Calculated properties

| Crystal | Space group | Functional | Remark | Mn-site bond distance averaged over the first neighbor shell [Å] |
|---|---|---|---|---|
| RuMn3N | C2 | GGA-PBE | not the ground state; doubtful | 1.844 |